DFT results

1. purple plague (Al2Au) [Fm-3m, No. 225], neutral V_{Al} defect, Al-rich: DFT (r2SCAN) energy of formation 1.89 eV